Simulation summary

compound; symmetry; case; functional; result
In₈Zr₁₆ON₇; P3̄m1; nonmagnetic calculation; r2SCAN; V/N 17.5 A^3/atom
Mg₃CaSi₄O₁₂; C2; -; HSE06; calculated Eg (direct) 6.80 eV
Hf3ZrN; Cm; (100) surface; r2SCAN+rVV10; E_surf 2.39 J/m²
hexagonal Laves phase Ru₂Y (112̄2); -; -; r2SCAN+rVV10; workfunction 3.72 eV
ZrCu₆Y₁₈Si₅S₄₂; R3; -; r2SCANh; total magnetic moment per atom 0.00 Bohr magnetons per atom
InGeS₃; P3̄1m; -; r2SCAN+rVV10; formation enthalpy -0.57 eV per atom
BiAg₃O₃; I4₁; -; r2SCAN; formation enthalpy -0.56 eV per atom
Heusler AlTiCo₂; Fm3̄m; -; r2SCAN; "volumetric mass density 6.49 g/cm^3; energy relative to competing phases -81 meV atom⁻¹; cohesive energy Ec 5.04 eV per atom; electronic density of states at the Fermi level N(EF) 0.25 per eV per atom"
T2-phase Ta₅GeB₂ (001); -; -; the study of adsorption in BEEF-vdW (on RPBE's structures); BEEF-vdW ensemble spread in ΔE_ads(CO) 0.27 eV
Ir₂LaSi₂; P4/nmm; -; r2SCAN; total magnetic moment per atom 0.00 Bohr magnetons per atom
Ga₂ZnGeN₄ (110); Pmn2₁; against: GaN; DD-RSH-CAM, as a correction to r2SCAN+rVV10; "IP (DD-RSH-CAM) 6.78 eV; E_vac − E_CBM (DD-RSH-CAM) 3.03 eV"
MgHfO3; R-3; -; r2SCAN; "energy gain on self-trapping of an excess electron 0.70 eV; energy of the self-trapped electron level below the conduction band edge 2.00 eV; energy gain from electron self-localization on a metal or metalloid atom 0.70 eV"
Be₄CdTe₅; I4̄m2; substitutional Cu impurity at the Be site; r2SCAN+rVV10, against HSE06's band edges; "acceptor charge transition level referenced to the VBM 0.46 eV; depth of the defect's deepest level from the nearer band edge 0.46 eV"
lithium aluminum disulfide (LiAlS₂); I4̄2d; -; HSE06; calculated band gap 4.59 eV
GdInO3; P63cm; (10-10) surface; r2SCAN; E_surf 1.18 J/m²
ZrTi3As2; I4mm; -; r2SCAN; formation enthalpy -1.00 eV per atom